HSE06 gives a C dangling bond with three Si neighbors and an added F atom near the polar 4H-SiC/SiO$_2$ interface in model 3 (0.9 Å from the SiO$_2$/4H-SiC(000$\bar{1}$) C-face interface (interface 2), on the 4H-SiC side) (remark: one site in one model; the site was built around H, so may be tight; a lower structure may be missing; not checked against measurements) a ΔE$_b$ (positive if bound) with respect to F_i 7.1 Å deep in the 4H-SiC, E$_F$ = E$_{VBM}$(4H-SiC) of 3.63 eV, a F trapping energy relative to the F interstitial 7.1 Å into 4H-SiC (positive = bound), E$_F$ at the gap center of 4H-SiC of 4.03 eV and an E$_b$ (positive = bound) vs. F_i at 7.1 Å depth in 4H-SiC, E$_F$ = E$_{CBM}$ of 4H-SiC of 1.13 eV.